First-principles data

the intermediate in the aqueous cleavage of the Si-Cl bond of SiCl(OH)2-Cl by HF2⁻, 3 further explicit waters, etchant at 1 mol/L, associative path; at this point: adduct
functional: B3LYP-D4/C-PCM
silicon–chlorine separation along the bond to the leaving group: 2.331 Å
interatomic distance between Si and F in the new bond: 1.624 Å
new bond–leaving group bond angle: 87 °

non-crystalline Ga2O3, O atom (bonded to 3 Ga at 1.83 to 2.04 Å), defect-free, melt-quenched sample 3
functional: DFT-r2SCAN
remark: such values missed their lab check; a learned potential made the glass
¹⁷O quadrupole coupling constant (C_Q): 5.95 MHz
asymmetry parameter η of the electric field gradient tensor: 0.09

a-InGaZnO (In:Ga:Zn = 1:1:4), In atom (neighbours O at 2.13, 2.19, 2.21 and 2.33 Å; H at 1.80 Å; nearest metal Zn at 3.07 Å; 1.8 Å from the defect) at interstitial H (charge -1; as H on metal; nearest metals In at 1.8 Å, In at 2.0 Å, Zn at 3.0 Å, Zn at 3.0 Å and Zn at 3.2 Å)
functional: LAK ΔSCF on r2SCAN geometries
remark: not checked against measurements; a learned potential made the glass; usually not the lowest form at this charge; includes a lasting rearrangement of the glass; without the cell's charged background, about 0.2 eV higher per unit of positive charge
In 3d chemical shift in binding energy, referenced to the average of all In sites in the defect-free film: 0.26 eV

O-site N dopant in a-InGaZnO4, O site, host d(O–Zn) = 1.92, 1.95, 2.22 Å and d(O–In) = 2.09 Å, EF = E_CBM, μ = ½E(N2) and ½E(O2)
functional: HISS
remark: a learned potential made the glass; not checked against measurements, and a related check on crystals missed; one site in one model
formation energy of the defect in the +1 charge state: 6.26 eV
formation energy of the defect in the -1 charge state: 3.97 eV

a-InGaZnO (In:Ga:Zn = 4:1:1), In atom (bonded to 5 O at 2.06 to 2.29 Å), defect-free, melt-quenched sample 2
functional: DFT-r2SCAN
remark: such values missed their lab check, which had only other elements; a learned potential made the glass; the sign means little, as η is near 1
C_Q(¹¹⁵In): -130 MHz
asymmetry parameter η of the electric field gradient tensor: 0.93

Si3N4/GaN (polar faces), N atom (bonded to 2 Si at 1.69 Å with an angle of 133°; 1.6 Å into the amorphous Si3N4 from the interface at the N face (000-1) of GaN) in a stack
functional: r2SCAN ΔSCF on HSE06 geometries
remark: atoms' shifts narrowly missed their lab check; one small model of the interface; includes this model's interface dipole
N 1s CLS vs. mean BE inside GaN: -1.09 eV

adsorbed CH4 on a bare monoclinic HfO2 (001) surface, not dissociated, surface concentration 0.95E14 cm-2
functional: r2SCAN+rVV10
remark: the surface is metastable, as it has a lower form
shortest bond from adsorbate H to surface Hf: 2.57 Å
largest change in C-H bond length on adsorption: 0.009 Å

sodium interstitial in hydrogenated silicon nitride glass (SiN:H), 20 at.% hydrogen, in charge state +1, mean value across supercells
functional: PBEsol on r2SCAN geometries
remark: not checked against measurements; the glass is a bond-switching model; the guest binds to a flaw of the glass in some cells
ΔE‡ for 10 Å migration from the lowest-energy site: 1.24 eV

a-InGaZnO (In:Ga:Zn = 5:1:3), Ga atom (bonded to 4 O; 3.19 Å from the defect) at an O vacancy (charge +2; the missing O was bonded to 1 In, 1 Ga and 2 Zn; nearest metals Zn at 2.0 Å, Zn at 2.3 Å, In at 2.6 Å, Ga at 2.9 Å and Ga at 3.2 Å)
functional: HSE06 on r2SCAN geometries
remark: such values missed their lab check; a learned potential made the glass; includes a lasting rearrangement of the glass
quadrupole interaction constant C_Q of the ⁷¹Ga nucleus: 10.3 MHz

initially clean β-Si3N4(10-10) surface after adsorption of 3.0 HF molecules per nm², surface area of 1.32 nm² per cell
functional: HSE06//r2SCAN+rVV10
remark: a rebuilt layer, which a real surface needn't reach
change in vacuum level on surface modification, aligned to the potential in the slab interior: -0.26 eV

the gas-phase dissociative ionization e⁻ + CH3Br → CH2Br + H⁺ + 2 e⁻
functional: B2GP-PLYP-D3(BJ)//ωB97X-D3(BJ)
remark: this method's mean absolute error is over its lab check's limit
thermodynamic threshold (T = 0 K): 17.76 eV

half-Heusler SnInLi, r²SCAN geometry
functional: HSE06 + Boltzmann transport with a constant relaxation time
remark: the same calculation in r2SCAN missed its lab check on Hall coefficients for a constant mean free path; its Fermi surface is small, so slight doping could change this greatly
ordinary Hall effect (OHE) coefficient at 295 K (weak field, negative for electrons): -509 ×10⁻¹⁰ m³/C